Simulation summary

At the r²SCAN+rVV10 level, a surface Ga atom (bonded to 5 O; 4.4 Å below the adsorbate-free surface's top heavy atom) beside reacted GaCl3 (split into Cl2Ga (on O) and Cl (on Zn)) on a-InGaZnO4 functionalized with OH at 6.9 groups/nm² (adsorbed at an areal density of 0.86/nm²) (remark: one small patch, and a learned potential made the glass; the surface is metastable, as it has a lower form; other products may be lower) shows a length of the shortest gallium–oxygen bond of 1.86 angstrom and a largest bonded Ga–O distance of 2.02 angstrom.